Computed values

With r2SCAN meta-GGA, we obtain for Cd2MgZnSTe3 [Cm] a conduction-band effective mass of 0.18 mₑ. With HSE06 hybrid DFT, we obtain for a (010) slab of KNaPdS2 [Cmc21, no. 36] (22.0 Å thick) a calculated direct gap Eg,dir of 1.757 eV. Calculations on Np substituting for U in UH2O4 [Cmce] (1 in 8) with HSE06 hybrid DFT (remark: doubtful) yield a calculated widest band gap in the vicinity of the Fermi level of 3.427 eV. Calculations on a neutral Pt vacancy (site 5 of 5) in Ru2Pt5AgAl7 [Cm] (45-atom cell, from the pure elements) with r2SCAN meta-GGA yield an E_form of 2.9 eV.